First-principles data

ZnInGaO4 in R3m, rhombohedral, phosphorus dopant on an oxygen site, ordered model, O site with 3 Ga and 1 Zn neighbors, q = -1, defect density 1e20 cm⁻³, without phonon-carrier scattering, isotropic average / r²SCAN + T-matrix and Boltzmann transport (remark: this method missed its lab check on dopants that give free carriers; the defect's scattering is probably a little low; the real, disordered material conducts heat much less well) / lattice thermal conductivity at 200 K: 26.4 W/(m K) / lattice thermal conductivity at 400 K: 12.9 W/(m K) / lattice thermal conductivity at 600 K: 8.76 W/(m K)
Al_2 cluster on hydroxylated α-Al2O3(0001) with 15.3 bridging OH groups per nm², lowest-lying isomer found, unreacted with the support / GGA-PBEsol (remark: the same calculation in r2SCAN+rVV10 missed its lab check) / binding energy per atom against isolated adatoms (positive if bound): 0.32 eV / energy to detach one atom as an isolated adatom: 0.64 eV / energy per atom relative to the bulk metal: 2.17 eV / binding energy per atom against free atoms (positive if bound): 1.64 eV